compound	symmetry	system	theory	remark	result
tetragonal NiMoTiHf	No. 99	-	DFT (PBEsol)	-	density of states within about 0.4 eV of the Fermi level 0.865 states/eV per atom
tetragonal SnTiK2O6	No. 99	Mn_Ti center, 1-in-4 replacement	TASK	doubtful	density of states within about 0.4 eV of the Fermi level 0.435 states/eV per atom; spin polarisation near the Fermi level -80.48 %; net spin moment of the cell 5 μB
monoclinic Zn2CdS3	No. 9	-	Stillinger-Weber (force field)	-	volume 21.4 Å³ per atom
C11b Cr2Al	I4/mmm	Hf substituting for Cr, 1 in 18	HSE06 hybrid DFT	-	substitution energy 0.52 eV
orthorhombic Nb3N	No. 62	-	r2SCAN meta-GGA	-	volume 15.1 Å³ per atom
tetragonal Al2Ru5Ta2Ti(110) surface	No. 123	8.7-Å-thick slab	r2SCAN meta-GGA	-	work function 4.70 eV
orthorhombic Cd3Se2Te	No. 44	P_Se center, 1-in-10 replacement	HSE06 hybrid DFT	-	calculated widest gap near the Fermi level 1.284 eV; calculated gap between filled and empty levels 0.000 eV
MgCu2P2O8	P1	-	r2SCAN meta-GGA	-	largest spin moment on one atom 0.722 μB
tetragonal Co2CaB2N	No. 139	-	PET-OMat-S (machine-learned potential)	-	lowest optical phonon at the zone centre (negative if imaginary) 173.8 cm⁻¹
Cu5Al4	I4/mmm	(110) surface, 16.7 Å film	HISS	doubtful: it includes the strain energy of another functional's geometry	surface energy 1.49 J/m²
rhombohedral SnPb3S4	No. 166	Sn_Pb (q = 0) center (site 1 of 2), 32-atom cell, μ_i = μ_i(pure element)	DFT (PBEsol)	-	formation energy 0.19 eV
tetragonal Ga3Zn4AgSr2	No. 115	Zn_i (q = 0) center, supercell size: 30 atoms	HSE06 hybrid DFT	-	density of states within about 0.4 eV of the Fermi level 0.348 states/eV per atom